The reaction MoF6 → MoF5* + F* at a full inhibitor layer of acetic acid (bound by AcOH + OH* → C2H3O2* + H2O; 3.4 per nm²), less one molecule per cell, on amorphous SiO2 with 4.1×10¹⁴ OH/cm² (1.45 nm² slab cell, gas phase at 10 Pa) was studied in transition-state theory on optB88-vdW//r²SCAN+rVV10 (remark: not checked against measurements; an unconfirmed saddle; one patch of a glass that a learned potential made; the product can fall back, so it assumes a further step that takes 1 s; the slab has a lower form; with estimated vibrations), where its log10 of the net rate per site in s⁻¹ at 250 °C, for this reaction in the absence of competing ones equals -12.4, its log10 of the net rate per site in s⁻¹ at 400 °C, for this reaction in the absence of competing ones equals -12.5 and its log10 of the net rate per site in s⁻¹ at 550 °C, for this reaction in the absence of competing ones equals -12.6.